Calculated properties

| formula | symmetry | system | method | work function [eV] |
|---|---|---|---|---|
| YZr2Ga | - | (110) thin film, about 8 Å thick, orientation given in the ordered crystal's axes, with tantalum in place of the outermost zirconium | MS-PBEl | 3.3 |
| trigonal TaCrN | P31m, no. 157 | (10-10) facet, 17.5 Å thick film | DFT-LDA | 3.9 |